Calculated properties

Calculations on In3NP2 in Pm, monoclinic with r²SCAN yield a shortest center-to-vertex distance in the In coordination polyhedron of 2.187 angstrom and a d_max from In to its first coordination shell of 2.602 angstrom.